tetragonal ZrPt2Cu (I4/mmm) / MS0 / V/N 15.3 A^3/atom
rhombohedral In2Ga3P4Sb (R3m) / DFT (r2SCAN) / V/N 24.1 A^3/atom
cubic Mo2CrMn (Fm-3m) / SCAN+rVV10 / V/N 13.2 A^3/atom
Pb5Bi2OSe (P4/mmm) / MACE-MPA-0 (machine-learned potential) / V/N 30.3 A^3/atom
tetragonal MgLaAgPb2 (I-4m2) / PET-MAD-S 1.6 (machine-learned potential) / V/N 26.7 A^3/atom
rhombohedral Bi2SbGaS6 (R3m), 1.5 GPa / DFT (LDA) / V/N 21.6 A^3/atom
trigonal Pd2AsTe3 (P-3m1) / MACE-MPA-0 (machine-learned potential) / V/N 24.2 A^3/atom
orthorhombic Cu2SnSiP4 (Fmm2) / DFT (PBEsol) / V/N 19.0 A^3/atom
tetragonal AlW8 (I4/mmm) / DFT (PBEsol) / V/N 15.6 A^3/atom
trigonal ordered MoSe1.5Te0.5 (P3m1) / rev-vdW-DF2 / V/N 21.6 A^3/atom
monoclinic YScTe4 (C2) / DFT (PBEsol) / V/N 27.4 A^3/atom
orthorhombic CoNiZnO4 (Imma), 5 GPa / PET-OMat-S (machine-learned potential) / V/N 9.8 A^3/atom